Calculated properties

## Ti3In (space group Fm-3m), (110) surface, 4.6 Å film
PBEsol+DMFT results
remark: doubtful: the cells may differ in a second way, such as a distortion that only some of them made, so their differences needn't come from the stated change
quasiparticle mass enhancement factor m*/m_b: 1.371

## (100) Fe₄ZnGa surface (space group C2/m, monoclinic), 7.0 Å thin film
PBEsol+DMFT results
quasiparticle mass enhancement factor m*/m_b: 2.629

## La₂IrRh₂Hg (space group C2/m, monoclinic)
PBEsol+DMFT results
remark: doubtful: the result may have an error that comes from the set-up or the analysis
quasiparticle mass enhancement factor m*/m_b: 1.073

## Y2FeGa6 (space group Fm-3m)
PBEsol+DMFT results
remark: doubtful: differences from other cells or methods may come from unequal k-meshes, smearings or other settings
quasiparticle mass enhancement factor m*/m_b: 1.720

## Ba₂CuAuO₄ (space group P4/mmm, tetragonal)
PBEsol+DMFT results
quasiparticle mass enhancement factor m*/m_b: 1.001

## RhNi₃Ag₂ (space group P1, triclinic)
PBEsol+DMFT results
remark: doubtful: the cells may differ in a second way, such as a distortion that only some of them made, so their differences needn't come from the stated change
quasiparticle mass enhancement factor m*/m_b: 2.135